Calculated properties

GGA-PBEsol gives TaNb5Fe2 (space group No. 139) a bulk modulus of 199 GPa.

r²SCAN gives PbGe3Te8 (space group No. 89) (remark: doubtful: the cell and its end members may not have kept one structure) an energy of mixing from PbTe2 and GeTe2 in the I4/mcm structure of 8.630 meV/atom.

AM05 predicts that SrAgLiGe2 (space group No. 119) (with the lattice vectors of SrAgCuGe2) has a theoretical band gap of 0.00 eV.

r²SCAN predicts that Heusler TaRu2Al (remark: without LO-TO splitting) has a top optical phonon of 307 cm⁻¹.